Q: What does rMS-RPBEl give for the (10-10) facet of hexagonal Ca3IrAl3Si2 [P-62m, hexagonal] (11.8 Å thick film)?
A: The work function is 2.69 eV.

Q: What does r2SCAN+rVV10 give for the (110) facet of B2 ScCo (13.0 Å thick film)?
A: The work function is 4.17 eV.